According to DD-PBE0 on HSE06 geometries, Co on Si's site in zinc-blende SiGe (F-43m) (an ordered alloy, charge 0, spin 1/2, about C3v symmetry, nucleus: Co with 4 Ge at 2.35 to 2.40 Å, part of the defect and with the most spin) (remark: transition-metal guests' couplings missed their lab check; may be spin-contaminated; the orbital term is left out, and may be large) has a ⁵⁹Co Fermi contact coupling constant of -78.7 MHz and a ⁵⁹Co dipolar hyperfine term A_dip (A∥ = A_iso + 2A_dip) of 68.1 MHz.
According to DD-PBE0 on HSE06 geometries, Co_Si in 3C-SiC (F-43m) (3C polytype, charge -1, spin 2, about D2d symmetry, nucleus: Co with 4 C at 1.99 Å, part of the defect and with the most spin) (remark: transition-metal guests' couplings missed their lab check; the orbital term is left out, and may be large) has a ⁵⁹Co Fermi contact coupling constant of -81.3 MHz and a ⁵⁹Co dipolar hyperfine term A_dip (A∥ = A_iso + 2A_dip) of 40.7 MHz.